Simulation summary

intermetallic Nb₆PdZn (Pm3̄, No. 200) was studied in r2SCAN+rVV10, where its shear modulus of elasticity equals 74 GPa and its Young modulus equals 195 GPa.

lithium magnesium zirconium nitride (Li₂MgZr₂N₄) (R3̄m, No. 166) was studied in r²SCAN, where its shear modulus of elasticity equals 125 GPa and its Young modulus equals 299 GPa.

intermetallic ThPtIn (P6̄2m, No. 189) was studied in r²SCAN, where its shear modulus of elasticity equals 49 GPa and its Young modulus equals 129 GPa.

magnesium chromium telluride (MgCr₉Te₁₀) (P3̄m1, No. 164) was studied in r²SCAN, where its shear modulus of elasticity equals 20 GPa and its Young modulus equals 54 GPa.